DFT results

Within rev-vdW-DF2, the reaction CCC* → C2* + C* on Ni(111) (remark: this method missed its lab check; the surface itself rearranges) is found to have an ETS − EIS, with the adsorbed reactant as initial state of 1.41 eV.
Rh in Fm3̄m, cubic (stretched along [111] with all other stress components relaxed to a constant 4 GPa hydrostatic pressure, stress and strain in excess of their hydrostatic values) was studied in r2SCAN (remark: run without spin, though a magnetic state lies lower at the highest stress; past the first instability in r2SCAN), where its transverse strain perpendicular to the loading direction and to [11̄0] at 25% tensile strain equals -3.3 % and its transverse strain perpendicular to the loading direction and to [11̄0] at 27.5% tensile strain equals -3.6 %.
Within LAK on r2SCAN geometries, an In atom (bonded to 6 O; to 5 O without the defect; 3.29 Å from the defect) at interstitial H (charge -1; as a hydroxyl; nearest metals Ga at 2.3 Å, Ga at 2.4 Å, Ga at 2.6 Å, Ga at 3.0 Å and In at 3.3 Å) in amorphous In-Ga oxide (In:Ga = 1:2) (remark: such values missed their lab check, which had only other elements; a learned potential made the glass; metals trap two of the electrons, and in HSE06 such forms are almost never as stable as charge +1) is found to have a C_Q(¹¹⁵In) of -212 MHz.
the reaction Al(C2H5)2(Cp)* → Al(C2H5)2* + (Cp)* on Al/Sc-terminated Al3Sc(111) was studied in rev-vdW-DF2 (remark: this method missed its lab check; an adsorbate's ring lies on the surface, and has nearly left its metal), where its ETS − EIS, with the adsorbed reactant as initial state equals 0.15 eV.
the transition state for gas-phase oxidative addition of N₂H₄ to RuCl₂(CO)₂ to give Ru(NH₂)₂Cl₂(CO)₂ (reaction step 2 of 2 on the singlet potential energy surface) was studied in ωB97X-D3(BJ) (remark: spin-contaminated), where its internuclear distance R(N-N) of the bond that undergoes scission equals 2.05 angstrom, its Mayer bond index of the scissile N–N bond equals 0.48, its Ru–N distance for the shorter bond formed in the reaction equals 1.94 angstrom, its Ru–N bond order (Mayer) for the shorter of the bonds formed in the reaction equals 0.88, its Ru–N distance for the longer bond formed in the reaction equals 2.13 angstrom and its Mayer bond order of the longer Ru-N bond formed in the reaction equals 0.54.
Within r2SCAN ΔSCF, the Mg_Zr-Cl_O associate in monoclinic ZrO₂ (charge +3, on the O site with 3 Zr at 2.05 to 2.16 Å, atom: Mg with 5 O at 1.94 to 2.18 Å and 1 Cl at 2.44 Å, part of the defect) (remark: such values missed their lab check, which had only other elements; the frozen core may make Mg's shifts 10 to 20% too large) is found to have a ΔEB(Mg 2p) relative to Mg_Zr (q = -2) of 0.96 eV, an initial-state component of the Mg 2p XPS chemical shift, referenced to magnesium substituting for zirconium in the -2 charge state of 1.10 eV and a final-state screening term in ΔEB(Mg 2p) relative to Mg_Zr(q = -2) of -0.14 eV.
the reaction (CH3)3CNH2* → (CH3)3CNH* + H* on Mo(110) precovered with 2.7 CH2CHCH2 per nm² (1.12 nm² cell) was studied in RPBE//rev-vdW-DF2 (remark: the barrier may be too high, as the path starts above the reactants' lowest state; the reactant is unbound in this method, so this means little), where its ETS − EIS, with the adsorbed reactant as initial state equals 0.96 eV.
Within ωB97X-D3(BJ), the gas-phase oxidative addition Ru(Me-amd)2(CO) + SiH2Cl2 → RuH(Me-amd)2(SiHCl2)(CO) (Me-amd: N,N'-dimethylacetamidinate) (remark: the bond is only partly broken in the product) is found to have a ΔrS(298 K, 1 bar) of -202.9 J/(mol K) and a ZPE correction to ΔH_rxn of 12.2 kJ mol⁻¹.
Within LDA, wurtzite Zn0.67Mg0.33O with Be on 4.17% of the cation sites (stress-free, one quasi-random Zn30Mg16Be2O48 cell) (remark: not checked against measurements) is found to have a low-frequency dielectric constant for E ⊥ c, clamped cell of 7.57 and an εzz (static, z ∥ c) at constant strain of 8.45.
Within LDA, layered hexagonal (held flat) AlN with Ca on 8.33% of the cation sites and Zr on 8.33% of the cation sites (clamped to the wurtzite phase's (0001) plane at +3% biaxial strain, one quasi-random Al40Ca4Zr4N48 cell) (remark: not checked against measurements) is found to have a cell length a of 3.284 angstrom and a c lattice parameter of 4.351 angstrom.
Within HSE06, an N vacancy complexed with OH near the Si₃N₄-Si(001) interface (located in Si, interface 1 at a distance of 0.1 Å) (remark: one site in one model; the passivant doesn't stay bonded at the defect) is found to have a total spin magnetic moment (q = 0) of 0.00 Bohr magnetons.
Within LAK on r2SCAN geometries, an O atom (bonded to 4 In; 3.50 Å from the defect) at an O vacancy (charge +2; the missing O was bonded to 4 In; nearest metals In at 1.8 Å, In at 2.4 Å, In at 2.9 Å, In at 3.0 Å and Zn at 3.2 Å) in a-In-Zn-O (cation ratio In:Zn = 5:1) (remark: such values missed their lab check; a learned potential made the glass) is found to have a ¹⁷O quadrupolar coupling constant C_Q of -1.83 MHz.
the aqueous [La(C₂H₃O₂)₂(H₂O)₅]⁺ ion (capped square antiprismatic, singlet, ligand bound by 4 carboxyl O; ligand, in any protonation state: acetate) was studied in B3LYP-D4/C-PCM with 12 explicit outer waters, where its dav(La–O_carboxyl) equals 2.671 angstrom, its average La–Ow bond distance equals 2.647 angstrom, its no. of H-bonds donated to outer H₂O equals 10 and its number of HOH···solute hydrogen bonds from the outer waters equals 8.
Within HSE06, F on O's site next to P on Si's site in ZrSiO4 in I41/amd (charge -1, spin 1/2, about C1 symmetry, nucleus: Zr with 1 F at 2.10 Å and 7 O at 2.17 to 2.33 Å, 3.47 Å from the atom with the most spin) (remark: not checked against measurements; this charge is never the stable one) is found to have a CQ(⁹¹Zr) of -33.1 MHz and an asymmetry parameter η of 0.83.
Within r2SCAN+rVV10, the etch step Cl2(g) → Cl (on a further Ge) + Cl (on a further Ge), with the surface's Ge-Ge and Ge-Ge parted, and Ge-H formed (the first reaction of Cl2 near the Ge-Ge back bond of (*Ge)GeCl3; once the site has reacted with 2 HCl) on slab of Ge(111) whose top-layer atoms are each capped with one H (cell area 1.25 nm²) (remark: so low a frequency is only rough) is found to have a lower bound on the wavenumber of the unstable (imaginary) mode at the TS of 100 cm⁻¹.
the reactant complex of the gas-phase abstraction Ru(cod)(CO)3 + Cl → Ru(cyclo[CH2CH2CHCHCH2CHCHCH])(CO)3 + HCl (doublet; cod: 1,5-cyclooctadiene) was studied in PW6B95-D3(BJ)//ωB97X-D3(BJ) (remark: not checked against measurements), where its 298 K enthalpy referenced to the isolated reactants equals -180.7 kJ mol⁻¹.
An O atom (in CH3O; bonded to C, and to Si of the surface) of reacted MeOH (split into CH3O (on Si) and H (on C)) on adsorbate-free 4H-SiC(112̄0) surface (at a coverage of 0.93/nm²) was studied in r2SCAN+rVV10 (remark: other products may be lower), where its d(O–C) equals 1.42 angstrom, its O(adsorbate)-Si(surface) bond distance equals 1.65 angstrom and its height relative to the topmost heavy atom of the surface before adsorption equals 1.4 angstrom.
Within PBEsol ΔSCF on r2SCAN+rVV10 geometries, a C atom (in C6H18N3Sn; bonded to 3 H and N; one of 6 alike) of the adsorbed product of the step O-H* + Sn(NMe2)4 → O-Sn(NMe2)3* + HNMe2 on hydroxylated bixbyite In2O3(111), with 3.4 bridging OH per nm² (coverage 0.56 per nm²) (remark: its lab check passed, but had no case like this; the product may have lower forms) is found to have a C 1s binding energy (referenced to the vacuum level of the adsorbate-free surface, calibrated to one measured line) of 289.99 eV.
an O vacancy close to the o-HfO₂(100)/a-Al₂O₃ heterointerface (z = 3.9 Å into a-Al₂O₃ (z = 0 at interface 2), bonding neighbors: 3 Al) was studied in TASK (remark: one site in one model; a metastable level in HSE06; a nearby site is lower; a lower state of another sort isn't counted; includes a wider rearrangement of the stack; not converged with the cell's size; a lower structure may be missing; the same calculation in HSE06 missed its lab check), where its Et − EV (+2/+1, o-HfO₂) equals 4.43 eV.
Within r2SCAN+rVV10, the etch step (*Si)SiCl3 + Cl(g) → *Si• + SiCl4(g) (Cl• breaking the last Si-Si back bond; once the site has reacted with 2 HCl) on Si(100)-(2×1) surface with every surface dimer terminated by one H per atom (1.18 nm² supercell) is found to have an interatomic Si-Cl distance in the activated complex (bond made by the reaction) of 2.87 angstrom, a Si-Si distance at the transition state, a bond that the reaction breaks of 2.45 angstrom and an ω_imag at the TS, lower bound on its absolute value of 194 cm⁻¹.
Within HSE06, the Mg_C-Ge_C associate in diamond (C) (M_tot = 0 μ_B at q = 0, M_tot = 1 μ_B at q = -1) (remark: it has rearranged away from the named sites; such energies were too low in their lab check) is found to have a classical (Franck-Condon) emission energy for radiative electron capture at charge 0 of 0.20 eV, an E_opt (vertical), electron photoionization to the conduction band from charge -1 of 2.27 eV, a vertical emission energy for recombination of a valence band hole with the defect in charge state -1 of 3.02 eV and an E_opt (vertical), hole photoionization to the valence band from charge 0 of 5.09 eV.
Within r2SCAN, an O atom (bonded to 2 In and 1 Zn at 2.00 to 2.12 Å) in amorphous In-Zn oxide (In:Zn = 1:2) (defect-free, quenched sample 7) (remark: such values missed their lab check; a learned potential made the glass; the sign means little, as η is near 1) is found to have a ¹⁷O quadrupolar coupling constant C_Q of 3.24 MHz and an electric field gradient asymmetry parameter of 0.91.
Within r2SCAN+rVV10, double-layer WSi₂N₄ with no interlayer rotation and AbBcBbA BcCaCcB stacking order (under 4 GPa of vertical compressive stress, atomic planes lettered upward, capitals mark anions) (remark: not checked against measurements) is found to have an interlayer distance between facing atomic planes of 2.742 angstrom, an electrostatic potential step Δφ across the slab (vacuum above minus below) of 242.8 mV, an interlayer shear mode frequency in the rigid-layer approximation of 22.1 cm⁻¹, an interlayer breathing mode frequency in the rigid-layer approximation of 43.2 cm⁻¹, an electrostatic potential offset Δφ of the upper layer relative to the lower (averaged over atomic positions) of 236.5 mV and a transferred electron density Δn (bottom layer → top layer) of -5.47 ×10¹² cm⁻².
Within PBEsol at r2SCAN's lattice, the Fᵢ-Sn_Ge associate in zinc-blende Si₀.₅Ge₀.₅ (an ordered alloy, charge +1, C1 but nearly Cs symmetry, local vibrational mode: the 2nd highest of 5 found about its light atoms, mostly of atoms other than the defect's F) (remark: the defect has a further local mode, which wasn't calculated) is found to have a harmonic frequency calculated in the 64-atom host supercell with one k-point of 413 cm⁻¹.